compound	space group	functional	density of states within about 0.2 eV of the Fermi level [states/eV per atom]
Ta4BN	I-4m2	HSE06	0.511